DFT results

At the r²SCAN level, Al6Co5Cr [Cmmm, orthorhombic] shows a logarithmic volume derivative of the magnetic moment of 2.68 and a modulus of hydrostatic compression of 159 GPa.
At the r²SCAN level, Sn6Co6La [P6/mmm, hexagonal] shows a logarithmic volume derivative of the magnetic moment of 1.03 and a modulus of hydrostatic compression of 107 GPa.
At the r²SCAN level, Fe6PdPt [Cmmm] shows a logarithmic volume derivative of the magnetic moment of 0.37 and a modulus of hydrostatic compression of 186 GPa.
At the r²SCAN level, Co2CrMo [P4/mmm, tetragonal] shows a logarithmic volume derivative of the magnetic moment of 3.24 and a modulus of hydrostatic compression of 166 GPa.
At the r²SCAN+rVV10 level, NbTa2Te2S4 [P3m1, trigonal] shows a logarithmic volume derivative of the magnetic moment of 0.70 and a modulus of hydrostatic compression of 35.0 GPa.
At the r²SCAN level, Pd4WTi5 [P4/mmm, tetragonal] shows a logarithmic volume derivative of the magnetic moment of 1.44 and a modulus of hydrostatic compression of 163 GPa.
According to r²SCAN, Pt6NiMn2 [Fmmm, orthorhombic] has a logarithmic volume derivative of the magnetic moment of 0.66 and a modulus of hydrostatic compression of 216 GPa.
According to r²SCAN, MnIr5Ga4 [P4/mmm] has a logarithmic volume derivative of the magnetic moment of 0.33 and a modulus of hydrostatic compression of 238 GPa.
According to r²SCAN+rVV10, IrSr2Ba3 [C2/c, monoclinic] has a logarithmic volume derivative of the magnetic moment of -0.62 and a modulus of hydrostatic compression of 12.5 GPa.
At the r²SCAN level, FeCoGa2 [I4/mmm] shows a logarithmic volume derivative of the magnetic moment of 2.23 and a modulus of hydrostatic compression of 152 GPa.
At the r²SCAN+U level, Sr2FeNbO6 [P21/c] shows a logarithmic volume derivative of the magnetic moment of 0.04 and a modulus of hydrostatic compression of 171 GPa.
According to r²SCAN, Mn3SnC [Pm-3m] has a logarithmic volume derivative of the magnetic moment of 1.01 and a modulus of hydrostatic compression of 94.2 GPa.
At the r²SCAN level, YFe3Co2 [P6/mmm] shows a logarithmic volume derivative of the magnetic moment of 0.53 and a modulus of hydrostatic compression of 137 GPa.
According to r²SCAN, Pd [Fm-3m] has a logarithmic volume derivative of the magnetic moment of 0.55 and a modulus of hydrostatic compression of 183 GPa. In the lab, Pd (Fm-3m) shows a bulk modulus of 193 GPa (compressibility).
According to r²SCAN, CoFeSi [P-62m, hexagonal] has a logarithmic volume derivative of the magnetic moment of 0.61 and a modulus of hydrostatic compression of 203 GPa.
According to r²SCAN, A15 Cr3Ge has a logarithmic volume derivative of the magnetic moment of 3.66 and a modulus of hydrostatic compression of 69.6 GPa.
According to r²SCAN, RuCoNbSc [P4mm, tetragonal] has a logarithmic volume derivative of the magnetic moment of 1.40 and a modulus of hydrostatic compression of 156 GPa.
At the r²SCAN level, NiFe4Ta [F-43m, cubic] shows a logarithmic volume derivative of the magnetic moment of 1.07 and a modulus of hydrostatic compression of 183 GPa.
According to r²SCAN+U, MnPdRuO6 [C2/c] has a logarithmic volume derivative of the magnetic moment of 0.64 and a modulus of hydrostatic compression of 147 GPa.
According to r²SCAN, ZnRu2O6 [P321] has a logarithmic volume derivative of the magnetic moment of 1.19 and a modulus of hydrostatic compression of 225 GPa.
According to r²SCAN, Ga2PtNiCo2Mn2 [P-4m2, tetragonal] has a logarithmic volume derivative of the magnetic moment of 0.47 and a modulus of hydrostatic compression of 177 GPa.
At the r²SCAN level, AlRuMn2 [F-43m, cubic] shows a logarithmic volume derivative of the magnetic moment of 0.65 and a modulus of hydrostatic compression of 146 GPa.
According to r²SCAN, Ir2NiBa [R3m, rhombohedral] has a logarithmic volume derivative of the magnetic moment of 1.31 and a modulus of hydrostatic compression of 92.7 GPa.
According to r²SCAN, MnRuRhSi [F-43m] has a logarithmic volume derivative of the magnetic moment of 0.42 and a modulus of hydrostatic compression of 239 GPa.
At the r²SCAN level, Fe13Co2 [C2/m] shows a logarithmic volume derivative of the magnetic moment of 0.53 and a modulus of hydrostatic compression of 183 GPa.
According to r²SCAN, TiFeRhGa [F-43m] has a logarithmic volume derivative of the magnetic moment of 9.04 and a modulus of hydrostatic compression of 182 GPa.
At the r²SCAN level, Pd3Ni [Cmcm, orthorhombic] shows a logarithmic volume derivative of the magnetic moment of 0.22 and a modulus of hydrostatic compression of 176 GPa.
According to r²SCAN, RhFeCoS4 [P4_122, tetragonal] has a logarithmic volume derivative of the magnetic moment of 0.91 and a modulus of hydrostatic compression of 86.2 GPa.
At the r²SCAN level, SrEuZn2O2S2 [P3m1] shows a logarithmic volume derivative of the magnetic moment of -0.03 and a modulus of hydrostatic compression of 69.4 GPa.
At the r²SCAN level, Zr4CoNi [I422] shows a logarithmic volume derivative of the magnetic moment of 8.96 and a modulus of hydrostatic compression of 112 GPa.
According to r²SCAN+U, Mn2SnP3O12 [R-3c, rhombohedral] has a logarithmic volume derivative of the magnetic moment of 0.16 and a modulus of hydrostatic compression of 136 GPa.
According to r²SCAN, Zn8TiMg3 [P3m1, trigonal] has a logarithmic volume derivative of the magnetic moment of 2.01 and a modulus of hydrostatic compression of 82.8 GPa.